Calculated properties

| compound | symmetry | method | α$_{V}$/3 at 1000 K [ppm/°C] | α$_{V}$/3 at 1300 K [ppm/°C] |
|---|---|---|---|---|
| Ba$_{2}$CrNbO$_{6}$ | P6$_{3}$/mmc, No. 194 | r2SCAN+U | 10.9 | 11.0 |